Computed values

N12 run on trigonal Pb3Sn3S4Se2 (space group P3m1, No. 156), neutral lead antisite on the selenium site (next to 6 Sn), calculated in a cell of 36 atoms finished: calculated gap between filled and empty levels = 0.000 eV
r2SCAN+rVV10 run on monoclinic InGa5N2As4 (space group Pm, No. 6), substitutional bismuth impurity at the arsenic site (site 3 of 4), site fraction 1/8 finished: calculated gap between filled and empty levels = 0.000 eV